DFT results

We ran DFT (r2SCAN) on the (10-1) surface of Ca2LaRuO6 (Pc) (ending in O over O, O and CaLaRu, from the bulk band edges) and found that its electron affinity is 3.59 eV.